First-principles data

At the r²SCAN level, C49 Si2Zr (external pressure of 12 GPa) shows a longest Si–neighbour distance in the first coordination sphere of 2.891 Å and a relative change in volume ΔV/V_0 of -7.736 %.
According to r²SCAN, GeO4Si [Cmmm, orthorhombic] (+0.8% (010) biaxial strain) has a longest Si–neighbour distance in the first coordination sphere of 1.810 Å and an ε_zz (z normal to the (010) plane) of -0.214 %.
According to r²SCAN, Ge3Si3C2 [Pmm2] (at 3 GPa) has a longest Si–neighbour distance in the first coordination sphere of 2.302 Å and a relative change in volume ΔV/V_0 of -2.321 %.
According to HSE, wurtz-stannite CdCu2Se4Si has a longest Si–neighbour distance in the first coordination sphere of 2.297 Å.
According to GGA-PBEsol, Si7C [Amm2] (-1% biaxial strain in the (010) plane) has a longest Si–neighbour distance in the first coordination sphere of 2.378 Å and an ε_zz (z normal to the (010) plane) of 0.610 %.
According to HSE06+D3, HP1-S2Si (uniaxially strained by +2.4% along [010]) has a longest Si–neighbour distance in the first coordination sphere of 2.134 Å.
At the r²SCAN level, SiSn [Imm2] (at 4 GPa) shows a longest Si–neighbour distance in the first coordination sphere of 2.582 Å and a relative change in volume ΔV/V_0 of -5.849 %.
According to HSE, GeSi3 [P2/m, monoclinic] (-1% (010) biaxial strain) has a longest Si–neighbour distance in the first coordination sphere of 2.395 Å and an ε_zz (z normal to the (010) plane) of 0.465 %.